| formula | case | method | remark | result |
|---|---|---|---|---|
| amorphous In-Zn oxide (In:Zn = 1:2) | Zn atom (bonded to 4 O; 2.94 Å from the defect) at interstitial H (charge +1; as a hydroxyl; nearest metals Zn at 2.3 Å, Zn at 2.5 Å, Zn at 2.5 Å, In at 2.6 Å and Zn at 2.7 Å) | HSE06 on r2SCAN geometries | such values missed their lab check; a learned potential made the glass; the sign means little, as η is near 1 | ⁶⁷Zn NMR quadrupolar coupling parameter C_Q 16.5 MHz |
| anatase TiO₂(001) hydroxylated to 4.7 terminal OH groups/nm² | C atom (bonded to 2 H, C and Si) of intact adsorbed Si(nPr)(OMe)3, 0.78 nm⁻² coverage | r2SCAN on r2SCAN+rVV10 geometries | the real surface's full reconstruction is left out | ground-state QTAIM charge of C -0.65 e; q_Bader(C) with the core hole (hole charge included) -1.34 e; Bader electrons gained by the adsorbate upon core-hole creation (overestimates the charge transfer) 0.16 |